Computed values

At the LAK on r²SCAN geometries level, Cu-substituted ZnTe (F-43m, Zn-site dopant fraction 6.25%, dopant concentration 1.1×10²¹ cm⁻³) (non-SOC calculation, ordered array of charge-neutral dopants, undoped r2SCAN+rVV10 cell parameters) (remark: not checked against measurements) shows a VBM position above E_F of 0.197 eV and a conduction band edge energy measured from the Fermi level of 2.178 eV. According to PW6B95-D3(BJ)//ωB97X-D3(BJ), the reactant complex of the gas-phase ligand exchange Zr(N(CH3)2)4 + Zn(C2H5)2 → Zr(N(CH3)2)3(C2H5) + Zn(N(CH3)2)(C2H5) (multiplicity: singlet) (remark: not checked against measurements) has a relative enthalpy ΔH at 298 K (isolated reactants taken as zero) of -42.9 kJ/mol. At the r²SCAN+rVV10 level, a C atom (in a molecule with no bond to the surface; bonded to 3 H and O) of intact adsorbed MeOH on TiN(111), with a full layer of O in the places of the next N, and H on one O in three (coverage 1.08 per nm²) (remark: an idealized termination) shows a d(C–H) of 1.09 Å, a d(C–O) of 1.43 Å and a vertical position with respect to the top non-H surface atom prior to adsorption of 2.9 Å. At the HISS level, the H_i–Sc_Si complex in 4H-silicon carbide (quasi-cubic (k) Si site, total magnetic moment 1 μB for q = -1 and 0 μB for q = -2, metastable configuration for q = -1) (remark: one charge is never the lowest (negative U); this method missed its lab check) shows a transition level ε(1-/2-) measured from the VBM of 1.53 eV and a transition level ε(1-/2-) measured down from the CBM of 2.15 eV. According to r²SCAN on HSE06 geometries, the S_O–Mg_Si complex in alpha-quartz silica (P3221) (charge +1, spin 1/2, about C1 symmetry, nucleus: O with 1 Si at 1.57 Å and 1 Mg at 1.84 Å, 3.06 Å from the atom with the most spin) (remark: this charge is never the stable one; in a test radical the isotropic part was over 25% off the all-electron value) has an a_iso(¹⁷O) of -5.32 MHz and a ¹⁷O anisotropic hfi parameter (A∥ − a)/2 of -1.72 MHz. According to transition-state theory on r²SCAN+rVV10, a single Ti adatom on Au(111) under 3% of biaxial tension (remark: not checked against measurements; the adatom is metastable, as it's lower once it enters or rearranges the surface; functionals disagree on its spin) has a surface-diffusion hop rate per path, lowest-barrier direction, 25 °C of 3.3e+10 s⁻¹ and a surface-diffusion hop rate per path, lowest-barrier direction, 100 °C of 8.7e+10 s⁻¹. According to ωB97X-D3(BJ), the transition state of the gas-phase protolysis W((CH3)3CN)2(N(CH3)2)2 + N2H4 → W((CH3)3CN)2(N(CH3)2)(NH2NH) + HN(CH3)2 (S = 0 pathway) has a breaking W–N bond length of 2.19 Å, a W–N Mayer BO (bond being broken) of 0.64, a breaking H–N bond length of 1.28 Å, a H–N Mayer BO (bond being broken) of 0.48, a r_W–N (forming bond) of 2.26 Å and a Mayer bond order of the incipient W···N bond of 0.65. According to HSE06 (relaxed in HSE06), H interstitial in 4:1:1 (In:Sn:Zn) amorphous In-Sn-Zn oxide (averaged over samples) (remark: a learned potential made the glass; the activation energy is too high, to judge by measurements on In-Ga-Zn oxides) has a minimax barrier for long-range diffusion starting at the lowest-energy site, charge state +1 of 1.35 eV.